Calculated properties

Q: What does r2SCAN meta-GGA give for an O atom (bonded to 2 Ga and 1 Zn; 3.93 Å from the defect) at interstitial H (charge -1; as a hydroxyl; nearest metals Ga at 2.4 Å, In at 2.6 Å, In at 2.8 Å, Ga at 2.8 Å and In at 2.8 Å) in low-density a-InGaZnO₄ (ρ = 5.53 g/cm³) (remark: not checked against measurements; a learned potential made the glass; the structure isn't a minimum in HSE06; metals trap two of the electrons, and in HSE06 such forms are almost never as stable as charge +1; includes a lasting rearrangement of the glass; without the cell's charged background, about 0.2 eV higher per unit of positive charge; with the core hole its sign may differ)?
A: The initial-state O 1s core-level binding energy shift relative to the O average in the defect-free film is -0.27 eV and the initial-state O 1s core-level binding energy shift relative to the same atom in the defect-free structure is -0.02 eV.